Calculated properties

[DFT-PBEsol] otherwise H-covered Si(111), band of the bend of SiH bonded to three Si (2 modes per cell) at the reacting site after the step SiH4(g) → SiH3* + H* (at two neighbouring top atoms (bare Si and bare Si)), 1.2 nm² cell (remark: not checked against measurements; the product may have lower forms; rough, from few k-points): in-plane IR intensity per cell (x + y) = 640 km/mol
[rev-vdW-DF2] α-cristobalite SiO2(101) with a single-silanol density of 4.9 nm⁻², band of the torsion of OH bonded to Si (one mode per cell) at the reacting site before the step O-HfCl3* + N2H4 → O-HfCl2(NHNH2)* + HCl (earlier: HfCl4 binds at O-H and loses Cl as HCl), simulation cell of 1.6 nm² (remark: not checked against measurements): IR intensity per cell with the field normal to the surface = 3.0 km/mol